Calculated properties

According to HSE06, Fe$_{12}$O$_{13}$ (space group No. 1) has a calculated bandgap energy of 1.87 eV. According to r2SCAN, LaNi$_{2}$GaSb (space group No. 129) has a number of electrons in occupied 5p states per Sb atom of 3.6 and an occupied Sb 5p band centre relative to E$_{F}$ of -3.58 eV. At the r2SCAN level, Zn7Al3 (space group C2/m) shows an avg. Bader charge (Zn) of -0.28 e and an avg. Bader charge (Al) of 0.64 e. According to r2SCAN, SmCoC$_{2}$ (space group No. 38) has a colour parameter L* of 66, an a* value of -2, a CIELAB b* of -6 and a C* (CIELAB color) of 6.